DFT results

SOGGA gives LiSnAs (R3̄m) ((101̄0) in-plane biaxial strain of -2%) a wavenumber of the lowest-lying optical phonon at the Brillouin zone centre (negative if imaginary) of 68.64 1/cm.

SevenNet-l3i5+D3(BJ) (machine-learned potential) predicts that NaPbTlBr₆ (P312) has a ΔE_f of -1.06 eV atom⁻¹.

PBEsol predicts that Al₃BN₄ (P4̄3m) has an ε(0) of 9.9.

HSE06 predicts that LaScO₂S (P4mm) has a calculated lowest direct band-gap energy E_dir of 4.806 eV.

HSE06 predicts that BaHfAs₂O₈ (C2/m) (P = 4 GPa) has a calculated VBM–CBM gap of 6.08 eV.

LDA predicts that MgZn₂Hg₃S₅Se (Cm) (remark: doubtful: it includes the strain energy of another functional's geometry) has a ΔE_f of -0.62 eV atom⁻¹.

HSE06 gives SrSc₂S₂Se₂ (Cccm) a calculated VBM–CBM gap of 3.17 eV.

PBEsol gives CsHSe (P2₁/m) a wavenumber of the lowest-lying optical phonon at the Brillouin zone centre (negative if imaginary) of 15.94 1/cm, a one-third of the trace of the high-frequency dielectric tensor of 3.207 and a mean long-wavelength refractive index of 1.791.

r2SCAN gives Cu₂CaGeS₄ (I4̄2m) a hole effective mass m_h* harmonically averaged over directions of 0.895 m₀.

HISS gives ordered SrAgP₀.₅As₀.₅ (Amm2) a calculated VBM–CBM gap of 0.94 eV.

LDA predicts that Mg₂YPt₂ (I4/mmm) has a ΔE_f of -0.83 eV atom⁻¹.

GFN1-xTB (tight binding) predicts that B₂NAs (P4̄m2) (P = 5 GPa) has an atomic volume of 9.4 Å^3/atom.

PET-MAD-S 1.6 (machine-learned potential) gives Zn₂CdAl₂ (I4/mmm) (remark: without LO-TO splitting) a highest phonon wavenumber at q = 0 (without LO–TO splitting) of 326 1/cm.

LDA gives BaIrBr₆ (R3̄m) a DOS within ~0.2 eV of E_F of 0.717 states/eV per atom, a Hill-averaged shear modulus G_H of 19.02 GPa, a polycrystalline Young's modulus (Hill) of 50.38 GPa, a second-order elastic constant C11 of 62.10 GPa, a second-order elastic constant C12 of 33.96 GPa and a second-order elastic constant C13 of 38.43 GPa.

HSE06 predicts that Mo₃S₄Se₂ (P3m1) has a calculated VBM–CBM gap of 0.00 eV.

PBEsol gives Cd3Zn2S4Se (R3m) (-1.5% uniaxial strain along [11-20]) a total energy per atom referenced to zero strain of 0.968 meV/atom and a uniaxial stress (+ tensile, − compressive) of -0.900 GPa.

WC gives Si3C (Imm2) (-3% biaxial strain in the (001) plane) a DOS within ~0.2 eV of E_F of 0.193 states/eV per atom.

SevenNet-0 (machine-learned potential) gives Y₃RuZn₂ (P4/mmm) a wavenumber of the lowest-lying optical phonon at the Brillouin zone centre (negative if imaginary) of 60.73 1/cm.

MACE-MPA-0 (machine-learned potential) predicts that La₃Y₃In₂GaGe₃ (C2) has a compression modulus of 57 GPa.

PBEsol predicts that CdBe₃Se₃Te (R3m) has an ε(0) of 9.5.

r2SCAN predicts that ordered Si₁.₅Sn₀.₂₅Ge₀.₂₅C (Cm) has a mean nearest-neighbour (NN) distance of tin for a coordination number of 3 of 2.196 Å and a mean nearest-neighbour (NN) distance of germanium for a coordination number of 3 of 2.040 Å.

WC gives LiBeZrAu (F4̄3m) (remark: doubtful) a hole effective mass m_h* harmonically averaged over directions of 0.403 m₀.

rVV10 gives Hf2S3Te (Pm) an atomic volume of 25.4 Å^3/atom.

MACE-MPA-0 (machine-learned potential) gives Na₂TlPO₄ (I4̄2m) a ΔE_f of -2.09 eV atom⁻¹.

MACE-MPA-0 (machine-learned potential) predicts that YTiAl (P4/nmm) has a Hill-averaged shear modulus G_H of 24.22 GPa, a polycrystalline Young's modulus (Hill) of 64.53 GPa, a second-order elastic constant C11 of 76.87 GPa, a second-order elastic constant C12 of 66.97 GPa, a second-order elastic constant C13 of 47.89 GPa and a second-order elastic constant C33 of 97.49 GPa.

r2SCAN-L predicts that Sc₄SiSe₃ (I4/mmm) (+2% uniaxial strain parallel to [100]) has a DOS within ~0.2 eV of E_F of 0.447 states/eV per atom, a total energy per atom referenced to zero strain of 4.353 meV/atom and a uniaxial stress (+ tensile, − compressive) of 3.451 GPa.

HSE06 gives Nb₂MoPt (Immm) a calculated VBM–CBM gap of 0.00 eV.

BLYP predicts that AlAsO₄ (aluminum arsenate) (F4̄3m) has a conduction-band effective mass of 0.50 m₀.

PET-MAD-S 1.6+D3(BJ) (machine-learned potential) predicts that RaAl₂Br₆ (R3) (remark: without LO-TO splitting) has a highest phonon wavenumber at q = 0 (without LO–TO splitting) of 444 1/cm.

M06-2X gives ordered BaHf₀.₇₅Zr₀.₂₅O₃ (P4/mmm) a calculated VBM–CBM gap of 8.19 eV.

HISS gives Y3AlN4 (R3m) an atomic volume of 16.1 Å^3/atom.

PBEsol predicts that Mg₂Y₆GaSi₃ (I4mm) (remark: doubtful: the cell and its end members may not have kept one structure) has a mixing enthalpy with respect to P4/mmm MgY₃Ga₂ and P4/mmm MgY₃Si₂ of 1.432 meV/atom.